{"formula": "amorphous Si3N4", "case": "reaction Si-N + H2 → Si-H + H-N of one molecule with one Si-N bond, at one 1.74 Å bond picked as typical, with the attacked Si bonded to 4 N, and the leaving N to 3 Si at angles of 93° and 145° to the bond", "xc": "r2SCAN+rVV10", "remark": "this method missed its lab check on reaction energies; a learned potential made the glass; the attacked bond doesn't fully break", "free energy of reaction (each gas at 1 bar, 25 °C) [eV]": 1.73, "free energy of reaction (each gas at 1 bar, 400 °C) [eV]": 2.25, "free energy of reaction (each gas at 1 bar, 900 °C) [eV]": 2.95}
{"formula": "Pd-site Ir in amorphous Pd80Si20", "case": "mean across local environments, one per site", "xc": "RPBE on r2SCAN geometries", "remark": "not checked against measurements; a learned potential made the glass; other atoms move most in some hops; some hops don't start from their lowest state; sites were chosen for an easy hop of the host's atom", "barrier to hop into a neighbouring Pd vacancy [eV]": 0.31}
{"formula": "hydrogenated amorphous silicon carbide (SiC:H) with 42% H (modelled as Si40C44H60)", "case": "reaction Si-H + HCl → Si-Cl + H2 of one molecule with one Si-H bond, at one 1.49 Å bond picked for a low transition state and for a low product, with the attacked Si bonded to 1 H and 3 C, and the leaving H to 1 Si", "xc": "r2SCAN+rVV10", "remark": "this method missed its lab check on reaction energies; the glass is a bond-switching model", "reaction energy (from the free gas and the empty glass, with the by-product removed to the gas, negative if favourable) [eV]": -1.11}
{"formula": "reaction AlH(Cp)* → Al(Cp)* + H* on Al-terminated θ-CuAl2(001)", "xc": "r2SCAN+rVV10//rev-vdW-DF2", "remark": "this method puts whole depositions too far uphill", "reaction energy (each species adsorbed separately) [eV]": 0.31}
{"formula": "metal-ferroelectric-metal stack of (001)-oriented P4mm KNbO3 and Pd(001) electrodes at zero bias", "case": "film: 16 cation layers, terminations: NbO2 (bottom) and KO (top), electrodes: fcc Pd strained to the film, model: abrupt single-domain, polarization: up, spontaneously reversed from down", "xc": "TASK on r2SCAN+rVV10 geometries", "remark": "the same calculation in HSE06 missed its lab check; carriers spilled into the film in r2SCAN+rVV10, so barriers and fields reflect a pinned band edge, not the interface", "electron barrier (interface that the polarization points away from) [eV]": 0.13, "electron barrier (interface that the polarization points toward) [eV]": 0.67, "hole barrier (interface that the polarization points away from) [eV]": 2.31, "hole barrier (interface that the polarization points toward) [eV]": 1.78}
{"formula": "the gas-phase dissociative electron attachment e⁻ + Mn(MeCp)(CO)3 → Mn(CO)3⁻ + MeCp", "xc": "B2GP-PLYP-D3(BJ)//ωB97X-D3(BJ)", "remark": "not checked against measurements; the double hybrid and the other functionals disagree; a ground state's spin is unsure", "thermochemical threshold energy at 0 K [eV]": 5.80}
{"formula": "amorphous indium gallium zinc oxide with an atomic ratio of In:Ga:Zn = 1:2:1", "case": "Zn atom (neighbours O at 1.93, 1.99, 2.05 and 2.08 Å; nearest metal Ga at 2.88 Å; 2.45 Å from the defect) at interstitial H (charge +1; as a hydroxyl; nearest metals Ga at 2.4 Å, Ga at 2.4 Å, Zn at 2.4 Å, Ga at 2.7 Å and Zn at 2.8 Å)", "xc": "r2SCAN", "remark": "not checked against measurements; a learned potential made the glass; without the cell's charged background, about 0.2 eV higher per unit of positive charge; with the core hole its sign may differ", "initial-state Zn 1s binding-energy shift (relative to its element's mean in the defect-free film) [eV]": 0.23, "initial-state Zn 1s binding-energy shift (relative to the same atom without the defect) [eV]": 0.35}
{"formula": "otherwise hydrogen-terminated Si(001) 2x1 surface with non-rebonded SB-type steps", "case": "reaction SiH3CH3(g) → SiH2CH3* + H* (dissociative adsorption) at two neighbouring atoms of a step's edge (bare Si and bare Si), slab model with a 4.73 nm² lateral cell", "xc": "rev-vdW-DF2//r2SCAN+rVV10", "remark": "not checked against measurements", "adsorption energy before reaction (negative if bound) [eV]": -0.47, "reaction energy (from the separated reactants to the product) [eV]": -2.38}
{"formula": "Cu2Cd Laves phase", "sg": "P63/mmc", "xc": "PBEsol", "lattice constant a [Å]": 4.943, "lattice constant c [Å]": 7.9506, "expt.": "a = 4.96, c = 7.99 Å (MgZn2 type (C14))"}
{"formula": "CH3CH2CH2CH3–NiSi(010) adsorption system (nickel/silicon surface termination, Miller indices in the b < a < c setting)", "xc": "rev-vdW-DF2", "zero-point energy change on adsorption [eV]": -0.01, "net Bader charge on the adsorbate [e]": -0.04, "work function change on adsorption (one adsorbate per 1.16 nm²) [eV]": -0.28, "highest harmonic wavenumber of the adsorbate [cm-1]": 3006}
{"formula": "anatase TiO2 with 1 Al for Ti and 1 interstitial H in 16 formula units", "case": "lowest arrangement found, stress-free, space group P1", "xc": "r2SCAN+rVV10", "remark": "not checked against measurements", "effective coordination number of Al": 6, "largest displacement of Al from its ideal site [Å]": 0.04, "largest displacement of O from its ideal site [Å]": 0.31, "mean bond length of H [Å]": 0.976, "shortest bond of H [Å]": 0.976, "effective coordination number of H": 1}
{"formula": "amorphous GaZnO_x (Ga/Zn = 5/1)", "case": "Ga atom (with a share of the trapped electrons; neighbours O at 1.90, 1.91 and 2.09 Å; nearest metal Ga at 2.54 Å; 1.79 Å from the defect) at an O vacancy holding one H (charge -1; as H on metal; the missing O was bonded to 2 Ga and 1 Zn; nearest metals Ga at 1.2 Å, Ga at 1.8 Å, Zn at 2.5 Å, Ga at 3.3 Å and Ga at 3.3 Å)", "xc": "HSE06 on r2SCAN geometries", "remark": "such values missed their lab check; a learned potential made the glass; metals trap two of the electrons, and in HSE06 such forms are almost never as stable as charge +1", "quadrupole coupling C_Q of ⁷¹Ga [MHz]": -32.6, "field-gradient asymmetry η": 0.74}